Within r2SCAN, monoclinic CaNa2O4 in C2/c is found to have a stabilisation energy of the self-trapped hole relative to the delocalised hole of 1.24 eV and a separation between the STH level and the top of the valence band of 2.83 eV. Within r2SCAN, hexagonal K2O9Si4 in P6_3/m is found to have a stabilisation energy of the self-trapped hole relative to the delocalised hole of 0.74 eV and a separation between the STH level and the top of the valence band of 2.34 eV. tetragonal Li5O4Tl in P4_2/nmc was studied in r2SCAN, where its stabilisation energy of the self-trapped hole relative to the delocalised hole equals 0.46 eV and its separation between the STH level and the top of the valence band equals 1.73 eV. Within r2SCAN, monoclinic Al2BeN4Si in Pc is found to have a stabilisation energy of the self-trapped hole relative to the delocalised hole of 0.24 eV and a separation between the STH level and the top of the valence band of 1.43 eV. tetragonal Ba3F5I in P4/nmm was studied in r2SCAN+rVV10, where its stabilisation energy of the self-trapped hole relative to the delocalised hole equals 0.49 eV, its separation between the STH level and the top of the valence band equals 1.57 eV and its hole hopping activation energy Ea equals 0.10 eV. Within r2SCAN, rhombohedral F6InP in R-3 is found to have a stabilisation energy of the self-trapped hole relative to the delocalised hole of 1.90 eV and a separation between the STH level and the top of the valence band of 4.24 eV. AlO3Y perovskite was studied in r2SCAN, where its stabilisation energy of the self-trapped hole relative to the delocalised hole equals 0.49 eV and its separation between the STH level and the top of the valence band equals 1.52 eV. CsK3Sn2Cl8 in P1 was studied in r2SCAN+rVV10, where its stabilisation energy of the self-trapped hole relative to the delocalised hole equals 1.40 eV and its separation between the STH level and the top of the valence band equals 2.90 eV. Within r2SCAN, NaAgGeF6 in P-31c is found to have a stabilisation energy of the self-trapped hole relative to the delocalised hole of 1.48 eV and a separation between the STH level and the top of the valence band of 3.14 eV. triclinic Sm3Hf(HO2)(SeO4)4(OH)4·3H2O in P1 was studied in r2SCAN+rVV10, where its stabilisation energy of the self-trapped hole relative to the delocalised hole equals 2.32 eV and its separation between the STH level and the top of the valence band equals 3.98 eV. Within r2SCAN, orthorhombic B2NbO6Tl in Pna2_1 is found to have a stabilisation energy of the self-trapped hole relative to the delocalised hole of 0.87 eV and a separation between the STH level and the top of the valence band of 2.17 eV. orthorhombic BaNa2O6S in Cmc2_1 was studied in r2SCAN+rVV10, where its stabilisation energy of the self-trapped hole relative to the delocalised hole equals 1.09 eV and its separation between the STH level and the top of the valence band equals 2.47 eV. Cs2Ga(NH2)F4 in P21 was studied in r2SCAN, where its stabilisation energy of the self-trapped hole relative to the delocalised hole equals 1.56 eV and its separation between the STH level and the top of the valence band equals 3.22 eV. Within r2SCAN, triclinic BaF4O2Te in P1 is found to have a stabilisation energy of the self-trapped hole relative to the delocalised hole of 1.23 eV and a separation between the STH level and the top of the valence band of 2.70 eV. Within r2SCAN+rVV10, Be6BPO4N4 in Pmn21 (remark: no self-trapped carrier was found) is found to have a stabilisation energy of the self-trapped hole relative to the delocalised hole of 0.00 eV. Within r2SCAN, tetragonal GeHfO6Sr2 in I4/m is found to have a stabilisation energy of the self-trapped hole relative to the delocalised hole of 0.31 eV and a separation between the STH level and the top of the valence band of 1.34 eV.